DFT (PBEsol) predicts that Ti6Al2O(0001) surface (P-3m1) (18.5 Å thick) has a work function of 4.50 eV.

MACE-MPA-0 (machine-learned potential) predicts that a neutral Si vacancy defect (site 2 of 5) in ordered MoGe0.75Si1.25 (P4mm) (relative to the pure elements, supercell of 48 atoms) has a formation energy of 1.48 eV.

DFT (PBEsol) gives a neutral B vacancy defect in Co8NiB2Si4 (I-42m) (simulation box of 30 atoms) a density of states within about 0.4 eV of the Fermi level of 0.943 states/eV per atom.

HISS gives a substitutional Hf impurity at the Ca site in ordered Ba0.75Ca0.25 (C2/m) (1 out of 8) a density of states within about 0.4 eV of the Fermi level of 1.352 states/eV per atom.